DFT results

m-HfO<sub>2</sub>, Cd<sub>Hf</sub> defect, charge -1, spin 1/2, about C1 symmetry, nucleus: O with 3 Hf at 2.07 to 2.15 Å, 2.39 Å from the atom with the most spin by r2SCAN on HSE06 geometries (remark: this charge is never the stable one; in a test radical the isotropic part was over 25% off the all-electron value) -> isotropic hyperfine parameter a for ¹⁷O -39.6 MHz, ¹⁷O anisotropic hfi parameter (A∥ − a)/2 -33.1 MHz
theta-Al<sub>2</sub>O<sub>3</sub>, Mg<sub>Al</sub> defect, charge +1, spin 1, on the Al site with 6 O at a mean 1.93 Å, about Cs symmetry, nucleus: O with 3 Al at 1.76 to 1.90 Å, 2.95 Å from the atom with the most spin, mean of 2 alike by HSE -> isotropic hyperfine parameter a for ¹⁷O -3.04 MHz, ¹⁷O anisotropic hfi parameter (A∥ − a)/2 -3.30 MHz, ¹⁷O C<sub>Q</sub> 2.44 MHz, EFG asymmetry parameter η 0.25, net unpaired spin inside the atomic Voronoi polyhedron 0.036 electrons, net s-electron spin within the atom's projector augmented-wave sphere 0.001 electrons
monoclinic ZrO<sub>2</sub>, Ru<sub>Zr</sub> defect, charge +1, spin 3/2, about C1 symmetry, nucleus: O with 1 Ru at 2.04 Å and 3 Zr at 2.21 to 2.51 Å, 2.04 Å from the atom with the most spin by PBEsol on HSE06 geometries -> isotropic hyperfine parameter a for ¹⁷O -2.23 MHz, ¹⁷O anisotropic hfi parameter (A∥ − a)/2 3.45 MHz, ¹⁷O C<sub>Q</sub> -3.17 MHz, net unpaired spin inside the atomic Voronoi polyhedron 0.125 electrons